DFT results

compound & space group & functional & result \\
\hline
MgPdAu$_{6}$ & #187 & DFT-r2SCAN & ε′(633 nm) -11; imaginary part of the dielectric constant at a wavelength of 633 nm 11 \\
Rb4NaNp3Se8 & R-3m & r2SCAN+rVV10 & total DOS at the Fermi energy calculated with SOC 0.32 per eV per atom \\
Ba$_{3}$SrBi$_{2}$S & #71 & r2SCAN+rVV10 & elastic tensor component C$_{44}$ 11.7 GPa; elastic tensor component C$_{55}$ 10.7 GPa; elastic tensor component C$_{66}$ 12.9 GPa \\
Th$_{2}$Tl & #140 & DFT-r2SCAN & plasma frequency 3.39 eV; root-mean-square Fermi velocity 4.11 ×10⁵ m/s; electrical resistivity times electron MFP 18.7 ×10⁻¹⁶ Ω m²; lowest plasma frequency ω$_{p}$ 3.07 eV; maximum Drude plasma frequency 3.94 eV; ρλ product along the best axis 14.0 ×10⁻¹⁶ Ω m² \\
BiGaCrO$_{6}$ & #102 & DFT-r2SCAN & abs(m$_{spin}$) on Cr (SOC) 1.66 μ_B \\
Sc$_{2}$InSn$_{3}$ & #141 & DFT-r2SCAN & ε′(633 nm) -4.0; imaginary part of the dielectric constant at a wavelength of 633 nm 22 \\
Sr$_{3}$LaMn$_{2}$W$_{2}$O$_{12}$ & #1 & r2SCAN+U & valence-band hole effective mass at an angle of 3° to c 4.0 m_0; m*$_{h}$ (4° off [1$\bar{1}$0]) 11 m_0 \\
Zn$_{2}$MnS$_{3}$ & #9 & DFT-r2SCAN & bulk/shear modulus ratio 2.57; longitudinal acoustic velocity 5.33 km/s; shear sound velocity 2.69 km/s; average acoustic velocity 3.02 km/s; T$_{D}$ 330 K; minimum lattice thermal conductivity 0.80 W/(m K) \\
KVHSe$_{2}$O$_{7}$ & #11 & r2SCAN+U & K 3p PDOS per atom integrated over occupied states 6.0; mean energy of the filled potassium 3p states measured from the valence band edge -12.11 eV; V 3d PDOS per atom integrated over occupied states 3.0; mean energy of the filled vanadium 3d states measured from the valence band edge -3.13 eV; H 1s PDOS per atom integrated over occupied states 0.3; mean energy of the filled hydrogen 1s states measured from the valence band edge -7.66 eV \\
CH3O7PrS & P43 & r2SCAN+rVV10 & closest H–O contact distance 0.97 Å; closest H–C contact distance 1.10 Å; closest C–O contact distance 1.26 Å; closest S–O contact distance 1.47 Å; closest Pr–O contact distance 2.39 Å \\
Cs$_{6}$BrF$_{5}$ & #12 & DFT-HSE06 & calculated E$_{g}$ (direct) 6.26 eV; bandgap calculated with spin–orbit coupling (SOC) 6.18 eV \\
Cr$_{2}$RhIr & #65 & DFT-r2SCAN & elastic tensor component C$_{44}$ 164 GPa; elastic tensor component C$_{55}$ 75.5 GPa; elastic tensor component C$_{66}$ 164 GPa \\